Calculated properties

| Compound | System | Theory | Remark | Log10 of the net rate per site in s⁻¹, ignoring competing reactions (150 °C) | Log10 of the net rate per site in s⁻¹, ignoring competing reactions (250 °C) | Log10 of the net rate per site in s⁻¹, ignoring competing reactions (350 °C) |
|---|---|---|---|---|---|---|
| SiOCH, modeled as methylated amorphous SiO2 with 2.8 Si-CH3 and 1.4 OH per nm² | reaction Ru(tmm)(CO)3 → Ru(tmm)(CO)2* + CO (Ru(tmm)(CO)3 = tricarbonyl(trimethylenemethane)ruthenium) at a full inhibitor layer of bis(dimethylamino)dimethylsilane (bound by SiMe2(NMe2)2 + H* → SiC4H12N* + C2H7N; 0.7 per nm²), 1.45 nm² cell, gas at 10 Pa | transition-state theory on HSE06-D3(BJ)//r2SCAN+rVV10 | not checked against measurements; from a constrained structure, not a true saddle; one patch of a glass that a learned potential made; the constraint may raise the top; the slab may have a lower form; with estimated vibrations | -27.5 | -22.3 | -18.8 |